Calculated properties

Within LDA, Na₂CdGeSeS₃ (Cm) (remark: doubtful: it includes the strain energy of another functional's geometry) is found to have an alloy formation enthalpy from the I4̄2m parent compounds Na₂CdGeSe₄ and Na₂CdGeS₄ of 3.820 meV per atom.